DFT results

Ga₂InYO₆ (R3) was studied in r2SCAN, where its mean electron mass equals 0.29 m_e.
Within r2SCAN, ordered Ge₂.₅Sn₀.₅N₄ (Pm) is found to have a mean electron mass of 0.21 m_e.
CdSe5 (Pmn21) was studied in PBE+D3(BJ), where its mean electron mass equals 0.71 m_e.
Within GLLB-SC, Y₂O₃ (P2₁/m) (+0.75% biaxial strain in the (010) plane) is found to have a mean electron mass of 0.96 m_e.
HfY₂SiO₇ (Cm) was studied in LDA, where its mean electron mass equals 0.48 m_e.
ordered WSe₀.₂₅S₁.₇₅ (Cm) (-3% biaxial strain in the (100) plane, other dimensions held) was studied in optB88-vdW (remark: doubtful), where its mean electron mass equals 0.45 m_e.
ordered Zn₀.₇₅Hg₀.₂₅Se (Pm) (-1.5% biaxial strain in the (010) plane, other dimensions held) was studied in PBEsol, where its mean electron mass equals 0.06 m_e.
Within r2SCAN, AlAgO₂ (R3m) (at 4.5 GPa) is found to have a mean electron mass of 0.36 m_e.
Within PBE, Al₂Ga₄P₅As (Cm) is found to have a mean electron mass of 0.16 m_e.
Within PBE, CuK₂Sb (Cmcm) (-1% biaxial strain in the (001) plane) is found to have a mean electron mass of 0.43 m_e.
Within PBE+D3(BJ)+SOC, RbBr (Fm-3m) (on the lattice of KBr) is found to have a mean electron mass of 0.36 m_e.
ordered Sn₀.₅Si₀.₅Se₂ (C2) was studied in PBEsol, where its mean electron mass equals 0.36 m_e.
Within PBEsol, rock-salt SrSe (Fm-3m) (-1.2% uniaxial strain along [001]) (remark: doubtful) is found to have a mean electron mass of 0.37 m_e.
YGa2N3 (Immm) was studied in WC, where its mean electron mass equals 0.12 m_e.
Si₂GeO₆ (C222) was studied in r2SCAN, where its mean electron mass equals 0.53 m_e.
InBa₂SbS₅ (Cmc2₁) was studied in WC, where its mean electron mass equals 0.27 m_e.
Within LDA+U, NiCdCl₄ (C2/m) (remark: doubtful) is found to have a mean electron mass of 2.59 m_e.
Within PBE, Cd₂Mg₂SSeTe₂ (Pmm2) (-0.5% biaxial strain in the (001) plane) is found to have a mean electron mass of 0.14 m_e.
tetragonal WO₃ (P4/ncc) was studied in GLLB-SC (remark: doubtful), where its mean electron mass equals 0.42 m_e. Experimentally, WO3 (P21/c) has an electron mass of 0.9 m_e (298 K, approximate value).
ZrHfPb₂O₆ (P4mm) was studied in r2SCAN, where its mean electron mass equals 0.33 m_e.
CdCaAsI (Pmm2) was studied in PBEsol, where its mean electron mass equals 0.21 m_e.
Ag₄RbCsI₆ (Amm2) (+2.4% uniaxial strain along [010], other dimensions held) was studied in PBEsol, where its mean electron mass equals 0.26 m_e.
Within PBE, ordered W₀.₇₅Mo₀.₂₅O₃ (P4/mmm) (remark: doubtful: the gap is so narrow that the bands may be inverted) is found to have a mean electron mass of 0.22 m_e.
PbCsIF₂ (P4/mmm) was studied in PBE, where its mean electron mass equals 0.26 m_e.